According to PBEsol, a neutral Zn-site vacancy (site 3 of 3) in MgPd6Zn5 (Cmmm) (36-atom simulation cell, with respect to the elemental phases) has an E_form of 1.7 eV.

At the HSE06 level, a neutral Ge-site vacancy in LaPdZnGe2 (I-4m2) (25-atom simulation cell, with respect to the elemental phases) (remark: doubtful: it includes the strain energy of another functional's geometry) shows an E_form of 1.8 eV.

According to AM05, a neutral Ti-site vacancy in TiNbW4N6 (Pmm2) (48-atom simulation cell, with respect to the elemental phases) (remark: doubtful: it includes the strain energy of another functional's geometry) has an E_form of 2.2 eV.

At the MS0 level, the neutral Cu interstitial in B6P5Sb (Cm) (48-atom simulation cell, with respect to the elemental phases) (remark: doubtful: it includes the strain energy of another functional's geometry) shows an E_form of 4.6 eV.

According to r2SCAN, a neutral Ni-on-Bi antisite in LaNiBi (F-43m) (24-atom simulation cell, with respect to the elemental phases) has an E_form of 3.7 eV.

According to MACE-MPA-0 (machine-learned potential), a neutral Sn-on-Ir antisite (site 1 of 3) in La2Ir4Sn3Ge (P-4m2) (30-atom simulation cell, with respect to the elemental phases) has an E_form of 0.9 eV.

According to PBEsol, a neutral Na-on-Ga antisite in Na3GaI4 (I4/mmm) (32-atom simulation cell, with respect to the elemental phases) has an E_form of -1.9 eV.

At the PBEsol level, a neutral Li-on-U antisite in Li2UN2 (P-3m1) (30-atom cell, from the pure elements) shows an E_form of -0.5 eV.

At the TM level, a neutral V vacancy (8-fold site) in V3Pd2 (I4/mmm) (25-atom cell, V-rich) (remark: doubtful: it includes the strain energy of another functional's geometry) shows an E_form of 2.9 eV.

According to PBEsol+D3(BJ), a neutral Si-on-Te antisite in Na2SiTeO6 (R3) (40-atom cell, from the pure elements) (remark: doubtful: it includes the strain energy of another functional's geometry) has an E_form of -0.7 eV.

At the AM05 level, a neutral Se vacancy in FeSeS (P213) (24-atom cell, from the pure elements) (remark: doubtful: it includes the strain energy of another functional's geometry) shows an E_form of 4.0 eV.

According to PET-OMat-S (machine-learned potential), a neutral Ca-site vacancy in CaAuBi (Cmc21) (24-atom simulation cell, with respect to the elemental phases) has an E_form of 2.4 eV.